Simulation summary

Calculations on dichromium boride [I4/mcm, #140] with r2SCAN yield a cell length a of 5.109 Å, a lattice constant c of 4.245 Å, a density of 6.884 g/cm^3, an avg. NN distance rNN of 2.161 Å and a shortest interatomic contact of 2.122 Å. When Cr2B (I4/mcm) is measured, a = 5.18, c = 4.32 Å (CuAl2 type) and the density is 6.53 g/cm³ (CuAl2 type, theoretical (X-ray) density).